DFT results

We ran HSE06 ΔSCF on r2SCAN+rVV10 geometries on a Si atom (in C6H18ClGaSbSi2; bonded to 3 C and Sb; one of 2 alike) of the adsorbed product of the step O-GaCl2* + Sb(SiMe3)3 → O-GaCl(Sb(SiMe3)2)* + SiMe3Cl (earlier: GaCl3 monomer binds at O-H and loses Cl as HCl) on α-cristobalite SiO2(101) with 4.9 single silanols per nm² (coverage 0.61 per nm²) (remark: its lab check passed, but had no case like this; the product may have lower forms; less sure, as electrons probably drifted into a level that the hole pulls down) and found that its BE(Si 2p3/2) relative to E$_{vac}$ of the surface prior to adsorption (single-line experimental calibration) is 105.51 eV and its Si 2p3/2 binding energy shift relative to the substrate peak is -3.18 eV. We ran DFT-r2SCAN on an iron interstitial defect in zinc-blende gallium monoarsenide (in its lowest form at each charge) and found that its lowest eigenvalue of the elastic dipole tensor in charge state +2, with the Fermi level at the VBM (positive for lattice expansion) is 6.6 eV, its elastic dipole P$_{mid}$ (intermediate eigenvalue, positive for outward expansion of the crystal), charge +2, E$_{F}$ = VBM is 6.6 eV and its P$_{1}$ in the +2 charge state for E$_{F}$ = E$_{v}$ (elastic dipole principal values ordered P$_{1}$ ≥ P$_{2}$ ≥ P$_{3}$, positive for dilatation of the crystal) is 8.1 eV. When an O atom (neighbours Ga at 1.84 Å (which has 4 O), Ga at 1.86 Å (4 O), Ga at 1.99 Å (4 O); H at 2.28 Å; 2.28 Å from the defect) at an O vacancy holding one H (charge +1; as H on metal; the missing O was bonded to 3 Ga; nearest metals Ga at 1.7 Å, Ga at 1.9 Å, Ga at 2.2 Å, In at 3.2 Å and Ga at 3.7 Å) in a-InGaO (In:Ga = 1:2) is calculated with DFT-r2SCAN (remark: such values missed their lab check; a learned potential made the glass; includes a lasting rearrangement of the glass), the C_Q(¹⁷O) is 6.21 MHz and the asymmetry parameter η of the electric field gradient tensor is 0.21. We ran PBEsol ΔSCF on r2SCAN+rVV10 geometries on an In atom (bonded to 3 C, and to 3 Cu of the surface) of intact adsorbed (3-dimethylaminopropyl)dimethylindium on clean Cu(111) (coverage 1.14 per nm²) (remark: not checked against measurements; partly dissociated, with a bond stretched by over 18%; at best metastable, as a reacted form is lower) and found that its core-level In 3d5/2 binding-energy shift (relative to In bonded to 3 C and N in gaseous InMe2(dmp), after adding the adsorbate-free surface's work function) is -1.14 eV. When a single hydrogen adatom on a bare InP(110) surface is calculated with HSE06//r2SCAN+rVV10 (remark: the same calculation in r2SCAN+rVV10 missed its lab check on barriers), the ΔE$_{hop}$, easy direction is 1.353 eV and the E$_{d}$ (hopping, second easiest direction) is 1.608 eV. We ran HSE06 on r2SCAN geometries on an H atom (of a hydroxyl; nearest O at 0.976 and 2.14 Å; its O has Zn at 1.92 Å (which has 4 O), Zn at 2.11 Å (4 O), Zn at 2.21 Å (4 O)) at interstitial H (charge +1; as a hydroxyl; nearest metals Zn at 2.4 Å, Zn at 2.4 Å, Zn at 2.4 Å, Zn at 2.7 Å and Ga at 2.7 Å) in a-GaZnO (Ga:Zn = 1:1) (remark: such values missed their lab check, which had only other elements; a learned potential made the glass) and found that its NQCC C_Q for ²H is 0.268 MHz and its asymmetry parameter η of the electric field gradient tensor is 0.06. When an O atom (bonded to 1 In and 2 Ga; 3.61 Å from the defect) at an O vacancy (charge +2; the missing O was bonded to 1 In and 2 Zn; nearest metals Zn at 2.0 Å, In at 2.2 Å, Zn at 2.4 Å, Ga at 2.7 Å and Ga at 2.7 Å) in amorphous InGaZnO4 is calculated with HSE06 on r2SCAN geometries (remark: such values missed their lab check; a learned potential made the glass), the C_Q(¹⁷O) is 4.75 MHz. We ran DD-PBE0 + transition-state theory with r2SCAN prefactors on hydrogen interstitial (H_i) in amorphous In-Sn oxide with In:Sn = 5:1 (155-atom sample no. 4) (remark: a learned potential made the glass; the activation energy is too high, to judge by measurements on In-Ga-Zn oxides) and found that its log₁₀(D / cm² s⁻¹) in charge state +1 at 100 °C is -21.0, its log₁₀(D / cm² s⁻¹) in charge state +1 at 200 °C is -16.9, its log₁₀(D / cm² s⁻¹) in charge state +1 at 300 °C is -14.2 and its log₁₀(D / cm² s⁻¹) in charge state +1 at 400 °C is -12.3. We ran r2SCAN+rVV10 on rescaled PBEsol geometries on the (4$\bar{1}$$\bar{3}$0) face of hexagonal cobalt metal (space group P6$_{3}$/mmc) (unreconstructed, terrace ending in a close pair of planes, vicinal to (10-10), second lowest-energy edge termination in PBEsol, whose least coordinated atom is Co with 5 neighbours) (remark: not checked against measurements; a single point with large forces left, so relaxing it would change the energy) and found that its surface formation energy is 3.06 J m-2. When Co (phase not stated) is measured, the mean surface energy is 2.282 J/m² (high temperature, printed temperature unit doubtful). When the band of the torsion of CH3 bonded to C (one mode per cell) at the reacting site after the step Ru(dmbd)(CO)3 → Ru(dmbd)(CO)2* + CO* (dmbd = 2,3-dimethylbutadiene) on clean Mo(110) (1.1 nm² cell) is calculated with r2SCAN+rVV10 (remark: the product may have lower forms), the relative contribution of the named vibration to the band is 28 %. When a substitutional sulfur impurity at the nitrogen site neighboring a substitutional silicon impurity at the aluminum site in wurtzite aluminium nitride (space group P6$_{3}$mc) (charge +1, spin 1/2, about Cs symmetry, nucleus: Al with 4 N at 1.88 to 1.94 Å, 2.65 Å from the atom with the most spin, mean of 2 alike) is calculated with DFT-HSE06 (remark: the isotropic part lacks core polarization), the isotropic ²⁷Al HFCC is -12.8 MHz and the b(²⁷Al) = (A$_{∥}$ − A$_{iso}$)/2 is 5.38 MHz. We ran r2SCAN+rVV10 on the band of the bend of CH bonded to two C (the 7th highest in wavenumber of 9 such; one mode per cell) at the reacting site after the step Si-H* + SiPh(OMe)3 → Si-SiPh(OMe)2* + MeOH on Si(100)-(2×1), with one H on each dimer atom (1.2 nm² cell) (remark: not checked against measurements; the product may have lower forms) and found that its IR band intensity per simulation cell (electric field along the surface normal) is 0.0 km/mol. We ran DFT-r2SCAN on an In atom (with a share of the trapped electrons; neighbours O at 2.13, 2.16, 2.22 and 2.23 Å; nearest metal Ga at 2.68 Å; 1.6 Å from the defect) at an O vacancy (charge 0; the missing O was bonded to 2 In and 1 Ga; nearest metals In at 1.6 Å, Ga at 1.6 Å, In at 2.3 Å, In at 3.2 Å and Ga at 3.5 Å) in a-InGaO (In:Ga = 3:1) (remark: a learned potential made the glass) and found that its n$_{s}$(defect) − n$_{s}$(no defect) within the same atom's sphere is 0.10. When a substitutional beryllium impurity at the gallium site neighboring a substitutional calcium impurity at the gallium site in hexagonal gallium mononitride (charge -1, spin 1/2, about C1 symmetry, nucleus: Ga with 4 N at 1.94 to 1.96 Å, 4.46 Å from the atom with the most spin) is calculated with PBEsol on HSE06 geometries (remark: the isotropic part lacks core polarization), the gallium-69 contact hyperfine constant is 16.1 MHz and the ⁶⁹Ga anisotropic hyperfine parameter b (A∥ = a + 2b) is 8.90 MHz. When a Ga atom (with a share of the trapped electrons; neighbours O at 1.86, 1.87 and 1.88 Å; nearest metal Ga at 2.51 Å; 1.58 Å from the defect) at an O vacancy (charge 0; the missing O was bonded to 2 Ga and 1 Zn; nearest metals Ga at 1.6 Å, Ga at 1.8 Å, Zn at 2.5 Å, Zn at 3.0 Å and Zn at 3.4 Å) in amorphous Ga-Zn oxide (Ga:Zn = 1:5) is calculated with LAK on r2SCAN geometries (remark: such values missed their lab check; a learned potential made the glass), the C_Q(⁷¹Ga) is -11.9 MHz and the asymmetry parameter η of the electric field gradient tensor is 0.27. We ran rev-vdW-DF2 on the band of the Hf-N stretch of N bonded to two C, Hf and Ru (mixed with the skeletal bend at N bonded to two C, Hf and Ru; one mode per cell) at the reacting site after the step Hf(NMe2)4 → Hf(NMe2)3* + NMe2* on O/Ru(0001) at θ = 1/4 ML, hcp hollow sites, (2×2) (1.0 nm² cell) (remark: the product may have lower forms) and found that its bond length averaged over the stretching bonds is 2.141 Å. We ran PBEsol on r2SCAN geometries on a vanadium interstitial defect in orthorhombic molybdenum mononitride (space group Pnma) (remark: not checked against measurements; the perfect host can distort, which makes this less sure) and found that its dissolution energy of V, referenced to bulk V is 4.75 eV. We ran ωB97M-V/SMD//B3LYP-D4 on aqueous-phase acidic Si–Cl hydrolysis with H$_{3}$O⁺ in a Si(SiH$_{3}$)$_{3}$–Cl cluster representing silicon after halogen etching (6 further explicit waters, etchant at 1 mol/L, direct path with no adduct) (remark: this method missed its lab check; probably too high, as the hydronium must stay beside the bond) and found that its free energy of the pre-reaction complex with respect to the isolated reactants at 25 °C is 29.5 kJ mol⁻¹, its ΔG‡ relative to separated reactants (Si-O forming, Si-Cl breaking, H transfer, 25 °C) is 47.4 kJ mol⁻¹ and its ΔG(separated reactants → product complex) at 25 °C is 29.5 kJ mol⁻¹. When RuF5* → RuF4* + F* on Al-terminated RuAl(100) with 14.9 Al/nm² preadsorbed (cell cross-section 1.07 nm^2) is calculated with harmonic transition-state theory on rev-vdW-DF2 (remark: this method missed its lab check on clean surfaces' barriers; the surface itself rearranges; the layer is metastable; may be too fast, as any rise to the separated fragments isn't counted; further bonds break past the saddle), the log10 of the fraction of gas-phase collisions with the surface that lead to reaction at 300 °C is 0.0. We ran DFT-HSE06 on a normal Si–Si bond carrying 2 additional Cl atoms close to the interface of Si(001) with nitrided SiO$_{2}$ (1.2 Å into the Si from interface 1) (remark: one site in one model; one charge is only metastable; the defect moves or rebonds away from this site; this method missed its lab check) and found that its ε(+1/0) − E$_{VBM}$, Si is -0.57 eV and its ε(0/-1) − E$_{VBM}$, Si is 1.60 eV. When AlN in the NaCl (B1) structure containing 4.17% indium and 4.17% lutetium on the metal sites (stress-free, one quasi-random Al44In2Lu2N48 cell) is calculated with DFT-r2SCAN (remark: the same calculation in HSE06 missed its lab check), the calculated bandgap energy (counting any defect levels) is 4.48 eV. We ran DFT-HSE06 on a substitutional gold impurity at the silicon site in 3C-carborundum (3C polytype, charge 0, spin 3/2, about Td symmetry, nucleus: Au with 4 C at 2.12 to 2.13 Å, part of the defect and with the most spin) (remark: transition-metal guests' couplings missed their lab check; the orbital term is left out, and may be large) and found that its isotropic hyperfine parameter a for ¹⁹⁷Au is -76.8 MHz and its ¹⁹⁷Au anisotropic hyperfine coupling b (A$_{∥}$ = a + 2b) is 0.00 MHz. When silicon–oxygen bond rupture by the combined action of HF and H$_{3}$PO$_{4}$ in water for the Si(CH$_{3}$)(OH)$_{2}$–OSi(OH)$_{3}$ cluster representing a low-k organosilicate (3 further explicit waters, etchant at 1 mol/L, its parts already together, associative path) is calculated with ωB97M-V/SMD//B3LYP-D4 (remark: this method missed its lab check; in ωB97M-V/SMD it lies below a neighboring minimum, so is no barrier from that side), the ΔG$_{TS2}$ (Si-O breaking + H transfer, T = 25 °C, relative to the free reactants) is 52.8 kJ mol⁻¹. We ran PBE0-D3(BJ)/SMD//B3LYP-D4 on the aqueous cleavage of the Si-O bond of SiF3-OH by H2PO4⁻ (3 further explicit waters, etchant at 1 mol/L, associative path) (remark: this method missed its lab check; the change with temperature is unreliable) and found that its log₁₀(k$_{TST}$/s⁻¹) per bond (80 °C, [etchant] = 1 M) is 6.7 and its log₁₀(k$_{TST}$/s⁻¹) per bond (160 °C, [etchant] = 1 M) is 7.1. When an In atom (bonded to 6 O; 3.78 Å from the defect) at an O vacancy (charge 0; the missing O was bonded to 1 Ga and 3 Zn; nearest metals Ga at 1.6 Å, Zn at 1.7 Å, Zn at 1.9 Å, Zn at 2.4 Å and Zn at 3.4 Å) in amorphous phase of In-Ga-Zn-O with 2:1:3 cation stoichiometry is calculated with DFT-r2SCAN (remark: not checked against measurements; a learned potential made the glass; with the core hole its sign may differ), the initial-state chemical shift of the In 1s binding energy from its mean in the defect-free film is -0.23 eV and the In 1s binding energy shift in the initial-state approximation, relative to the same atom without the defect is 0.01 eV. When an O atom (bonded to 4 In; 2.53 Å from the defect) at interstitial H (charge -1; as H on metal; nearest metals In at 1.8 Å, Zn at 2.0 Å, In at 2.6 Å, Ga at 3.0 Å and Ga at 3.2 Å) in amorphous In-Ga-Zn oxide (In:Ga:Zn = 4:1:1) is calculated with LAK on r2SCAN geometries (remark: such values missed their lab check; a learned potential made the glass; usually not the lowest form at this charge), the C_Q(¹⁷O) is 1.81 MHz. When an aluminum substitutional neighboring an oxygen substitutional in cubic diamond (carbon) (charge -2, spin 1/2, about C1 symmetry, nucleus: C with 3 C at 1.48 to 1.49 Å, with the most spin) is calculated with r2SCAN on HSE06 geometries (remark: in a test radical the isotropic part was over 25% off the all-electron value), the ¹³C Fermi contact term a is 215 MHz and the axial component b of the carbon-13 hyperfine tensor (A∥ = a + 2b) is 73.3 MHz. We ran DFT-HSE06 on a substitutional cobalt impurity at the hafnium site in hafnium zirconate (space group Pc) (polar orthorhombic phase, Hf and Zr in alternate (001) planes, charge -1, spin 2, about C1 symmetry, nucleus: O with 1 Hf at 2.10 Å, 2 Zr at 2.11 to 2.23 Å and 1 Co at 2.22 Å, 2.22 Å from the atom with the most spin) and found that its ¹⁷O isotropic hyperfine coupling constant is -9.19 MHz, its anisotropic part b of the ¹⁷O hyperfine interaction (A∥ = a$_{iso}$ + 2b) is -3.62 MHz, its ¹⁷O quadrupolar coupling constant C$_{Q}$ is -1.05 MHz, its η$_{Q}$ is 0.68, its Voronoi spin population of the atom is 0.076 electrons and its N$_{s}$↑ − N$_{s}$↓ in the atom's PAW sphere is 0.005 electrons. When the reaction Al(CH3)2Cl* → Al(CH3)Cl* + CH3* on Al-terminated θ-CuAl2(001) precovered with 2.2 Me-amd per nm² (1.83 nm² cell, Me-amd: N,N'-dimethylacetamidinate) is calculated with harmonic transition-state theory on RPBE//rev-vdW-DF2 (remark: the layer has a lower arrangement that the search missed; the barrier may be too high, as the path starts above the reactants' lowest state; counts from the reactant's rearranged layer; the top may be too high, as its layer is in a higher form than the reactant's; may be too fast, as any rise to the separated fragments isn't counted), the log10 of the reactive uptake coefficient at 300 °C, excluding site blocking by the layer is -17.5. We ran ωB97M-V//r2SCAN+rVV10 on AlEt3 adsorbed on bare bixbyite In2O3(111) (coverage 0.56 per nm², intact) (remark: not checked against measurements; counts from the monomer, though the vapour can be largely dimers; at best metastable, as a reacted form is lower in r2SCAN+rVV10) and found that its adsorption energy, defined as E(adsorbate/surface) − E(surface) − E(free adsorbate) is -2.64 eV. We ran DFT-r2SCAN on a free-standing 0.48 nm diameter [0001] nanowire of NbSi2 (space group P6222) (8 atoms per repeat, as Nb3Si5) (remark: partly reconstructed from the ideal cut; another spin state competes) and found that its density of states at the Fermi level is 0.270 states/(eV atom). We ran DFT-PBEsol on S substituting for Si at the coincidence interface of B20 CoSi(001) with bcc Ta(110) (one solute atom per 1.15 nm², matched at 6:15 surface cells, rotated by 1°, Ta strained by 2.7% and -3.2%) (remark: the same calculation in r2SCAN missed its lab check; an idealized interface, with no sites tried inside the Ta; the interface was relaxed in a higher electronic state; the conductor would break within itself first) and found that its Rice-Wang change in work of separation per solute atom, solute on the Ta fracture surface (negative if embrittling) is -1.29 eV.